DFT results

According to r2SCAN shifted to the HSE06 gap, K2Mo2O7 (P-1) has a refractive index at 589 nm (at 37° from a) of 1.89, a refractive index at 589 nm (at 17° from b) of 2.00 and a refractive index at 589 nm (at 55° from c) of 2.02.
According to r2SCAN+U, CoSr₄O₆ (R-3c, no. 167) has a magnetisation of 0.074 T.
At the r2SCAN level, Fe₂V₄Hf₃ (P-1, no. 2) shows a volume of 15.5 Å³ per atom.
According to r2SCAN+rVV10, U₃BiRb₃Se₈ (R-3m, no. 166) has a volume of 33.3 Å³ per atom.